Simulation summary

compound; symmetry; lab value; method; result
KMnRuO₆; P312, no. 149; -; HSE06; theoretical lowest direct bandgap 1.81 eV
C7H5Cl5OTi; P-1; -; HSE06; "theoretical lowest direct bandgap 3.07 eV; theoretical band gap including spin-orbit coupling 3.06 eV"
NiFeCrO₄ spinel; P4₁22, no. 91; -; HSE06; theoretical lowest direct bandgap 3.30 eV
TlAgPu₂Cl₈; P2/m, no. 10; -; HSE06; theoretical lowest direct bandgap 3.43 eV
Sr₆HfO₈; Fm3̄m, no. 225; -; HSE06; "theoretical lowest direct bandgap 5.12 eV; theoretical band gap including spin-orbit coupling 5.08 eV; theoretical minimum vertical band gap in the presence of SOC 5.08 eV"
C₂H₈Cl₂CuN₄; C2/c, no. 15; -; HSE06; theoretical lowest direct bandgap 3.08 eV
Ca₃HfZr₂N₆; C2/m, no. 12; -; HSE06; "theoretical lowest direct bandgap 1.73 eV; theoretical band gap including spin-orbit coupling 1.38 eV; theoretical minimum vertical band gap in the presence of SOC 1.73 eV"
KGeNbO₅; C2/c, no. 15; -; HSE06; "theoretical lowest direct bandgap 4.48 eV; theoretical band gap including spin-orbit coupling 4.39 eV"
SrAgBiS₃; P2₁/m, no. 11; -; HSE06; "theoretical lowest direct bandgap 2.01 eV; theoretical band gap including spin-orbit coupling 1.30 eV; theoretical minimum vertical band gap in the presence of SOC 1.36 eV"
NaLi₂BO₃; P2₁/c, no. 14; -; HSE06; "theoretical lowest direct bandgap 5.93 eV; theoretical band gap including spin-orbit coupling 5.90 eV"
Y₂S₃; Ia3̄, no. 206; Y2S3 (monoclinic, P21/m): band gap 2.58 eV; HSE06; "theoretical lowest direct bandgap 3.14 eV; theoretical band gap including spin-orbit coupling 3.12 eV"
BaYbAsCl; R3m, no. 160; -; HSE06; theoretical lowest direct bandgap 1.14 eV
Cs₂Pb₃F₈; C2/m, no. 12; -; HSE06; "theoretical lowest direct bandgap 4.60 eV; theoretical band gap including spin-orbit coupling 4.22 eV; theoretical minimum vertical band gap in the presence of SOC 4.35 eV"
CuZn₂TeO₆; P2₁/c, no. 14; -; HSE06; "theoretical lowest direct bandgap 3.47 eV; theoretical band gap including spin-orbit coupling 3.33 eV"
La₂Cl₃; C2/m, no. 12; -; HSE06; "theoretical lowest direct bandgap 0.93 eV; theoretical band gap including spin-orbit coupling 0.80 eV"
KCaBr2Cl; Cmcm; -; HSE06; "theoretical lowest direct bandgap 6.00 eV; theoretical band gap including spin-orbit coupling 5.88 eV"
CsRb5Cl6; C2/m; -; HSE06; "theoretical lowest direct bandgap 6.32 eV; theoretical band gap including spin-orbit coupling 6.27 eV"
K3CePu3Se8; R-3m; -; HSE06; theoretical lowest direct bandgap 0.48 eV
Ba₄HfAs₄; P4₂/nmc, no. 137; -; HSE06; "theoretical lowest direct bandgap 1.39 eV; theoretical band gap including spin-orbit coupling 1.28 eV; theoretical minimum vertical band gap in the presence of SOC 1.29 eV"
LuRuO4; P21/c; -; HSE06; theoretical lowest direct bandgap 1.90 eV
NaTlCaO₃; P2₁/m, no. 11; -; r2SCAN; "theoretical lowest direct bandgap 1.55 eV; theoretical band gap including spin-orbit coupling 1.43 eV"
PtSc₇Cl₁₂; R3̄, no. 148; -; HSE06; "theoretical lowest direct bandgap 1.28 eV; theoretical band gap including spin-orbit coupling 1.19 eV"
Ca₂PdF₆; Cmce, no. 64; -; HSE06; "theoretical lowest direct bandgap 3.83 eV; theoretical band gap including spin-orbit coupling 3.74 eV"
Ca₃MgPa₂N₆; C2/m, no. 12; -; HSE06; "theoretical lowest direct bandgap 2.40 eV; theoretical band gap including spin-orbit coupling 2.18 eV; theoretical minimum vertical band gap in the presence of SOC 2.30 eV"
BaAgAuS₂; Cmme, no. 67; -; HSE06; "theoretical lowest direct bandgap 1.56 eV; theoretical band gap including spin-orbit coupling 1.47 eV; theoretical minimum vertical band gap in the presence of SOC 1.47 eV"
Cs3Cd2MnF9; P-3m1; -; HSE06; theoretical lowest direct bandgap 4.05 eV
Cu₂MnSnSe₂S₂; C2, no. 5; -; r2SCAN; "theoretical lowest direct bandgap 0.35 eV; theoretical band gap including spin-orbit coupling 0.34 eV"
K₄SnSe₄; Pnma, no. 62; -; HSE06; "theoretical lowest direct bandgap 2.67 eV; theoretical band gap including spin-orbit coupling 2.62 eV; theoretical minimum vertical band gap in the presence of SOC 2.62 eV"
BaMnP₂S₈; P3̄, no. 147; -; HSE06; theoretical lowest direct bandgap 0.91 eV
Fr₂NaVCl₆; Fm3̄m, no. 225; -; HSE06; "theoretical lowest direct bandgap 3.09 eV; theoretical band gap including spin-orbit coupling 2.99 eV"
NaCo2TeO6; R3; -; HSE06; "theoretical lowest direct bandgap 3.94 eV; theoretical band gap including spin-orbit coupling 3.92 eV"
LiFeAlH₆; P6₃, no. 173; -; HSE06; "theoretical lowest direct bandgap 3.50 eV; theoretical band gap including spin-orbit coupling 3.50 eV"